Q: What does r²SCAN give for Mg2Ni3P (R-3m)?
A: The electron-phonon resistivity at 300 K is 16.0 uOhm cm.

Q: What does r²SCAN give for FeTi3S6 (P-31c)?
A: The average self-force constant of Fe is 56 N/m, the average self-force constant of Ti is 130 N/m and the average self-force constant of S is 133 N/m.

Task: estimate the r²SCAN result for ordered Ba0.5Ca0.5MgSi (P-3m1) (evaluated at temperature T = 300 K).
Answer: median group velocity v_g of the heat carriers in the direction of maximum thermal conductivity 2.2 km s⁻¹ and median lifetime of phonons carrying heat along the best-conducting direction 3.9 ps

Task: estimate the r²SCAN result for Dy2SnS5 (Pbam).
Answer: ε_s 20.3

Task: estimate the r2SCAN+rVV10 result for Sr2Ca3As4 (P21/c) (at 600 K).
Answer: frequency below which phonons contribute 50% of κ_L 41 cm-1 and frequency below which phonons contribute 90% of κ_L 118 cm-1

Q: What does HSE06 with spin–orbit coupling give for n-type carriers in Ba3Lu4O9 (R32)?
A: The absolute Seebeck coefficient S(T = 300 K) at doping level N = 1e+18 cm⁻³ is -435 μV K⁻¹, the absolute Seebeck coefficient S(T = 300 K) at doping level N = 1e+19 cm⁻³ is -246 μV K⁻¹, the absolute Seebeck coefficient S(T = 300 K) at doping level N = 1e+20 cm⁻³ is -121 μV K⁻¹ and the absolute Seebeck coefficient S(T = 300 K) at doping level N = 1e+21 cm⁻³ is -88 μV K⁻¹.

Q: What does r²SCAN give for magnesium indate (Imma)?
A: The ε_s is 10.2.

Q: What does r²SCAN give for Ga2AlCrS6 (C2/c) (remark: without LO-TO splitting)?
A: The highest phonon wavenumber at q = 0 (without LO–TO splitting) is 404 cm-1.